Calculations on GaAgLa₂Se₅ [Cmc2₁, No. 36] with r²SCAN+rVV10 yield a bulk-to-shear modulus ratio of 2.25, a longitudinal wave velocity of 3.93 km/s, a speed of sound (transverse waves) of 2.07 km/s, an average elastic wave velocity vm of 2.32 km/s, a Debye temperature of 237 K and a minimum lattice thermal conductivity of 0.53 W/mK.